Calculated properties

Formula & Space group & System & Method & Density of broken bonds [per nm²] & Longitudinal elastic stiffness along the plane's normal [GPa] \\
\hline
silicon carbide (SiC) & P6$_{3}$mc & (0001) cleavage, Si/C-terminated surface pair of 4H, formed by parting adjacent atomic layers originally 1.89 Å apart & r²SCAN & 12.2 & 578 \\
gallium antimonide (GaSb) & F$\bar{4}$3m & (110) cleavage, cleaved between atomic layers 2.17 Å apart, each surface terminated by both Ga and Sb & r²SCAN & 7.5 & 104 \\
niobium monocarbide (NbC) & Fm$\bar{3}$m & (110) cleavage, cleaved between atomic layers 1.58 Å apart, each surface terminated by both Nb and C & r²SCAN & 28.2 & 583 \\
rhodium metal (Rh) & Fm$\bar{3}$m & (110) cleavage, interlayer spacing 1.34 Å at the cleavage plane & r²SCAN & 58.8 & 521 \\
tungsten disilicide (WSi$_{2}$) & I4/mmm & (112) cleavage, C11b-type, Si/Si cleavage, interplanar distance 0.67 Å at the cut & r²SCAN & 48.8 & 524 \\
tungsten carbide (WC) & P$\bar{6}$m2 & (11$\bar{2}$0) cleavage, WC prototype, cleavage across a 1.46 Å interplanar gap, each surface terminated by both W and C & r²SCAN & 28.0 & 737 \\
ruthenium (Ru) & P6$_{3}$/mmc & (01$\bar{1}$2) cleavage, interlayer spacing 0.53 Å at the cleavage plane & r²SCAN & 58.4 & 619 \\
cobalt (Co) & Fm$\bar{3}$m & (111) cleavage, interlayer spacing 2.00 Å at the cleavage plane & GGA-PBEsol & 57.6 & 473 \\
molybdenum (Mo) & Im$\bar{3}$m & (211) cleavage, interlayer spacing 1.29 Å at the cleavage plane & r²SCAN & 65.8 & 426 \\
beryllium (Be) & P6$_{3}$/mmc & (0001) cleavage, interlayer spacing 1.78 Å at the cleavage plane & r²SCAN & 67.6 & 400 \\
tantalum trialuminide (TaAl$_{3}$) & I4/mmm & (001) cleavage, D022 structure, cut between atomic planes 2.12 Å apart, with Al outermost on one side and Ta and Al on the other & r²SCAN & 54.5 & 303 \\